Calculated properties

## bare W(110), Si atom (bonded to N and 3 C) of intact adsorbed trimethyl(pyrrolidino)silane, coverage 0.88 per nm²
r²SCAN ΔSCF on r²SCAN+rVV10 geometries results
remark: not checked against measurements
initial-state part of the Si 2p3/2 shift (relative to Si bonded to N and 3 C in gaseous SiMe3(NC4H8), after adding the adsorbate-free surface's work function): 2.20 eV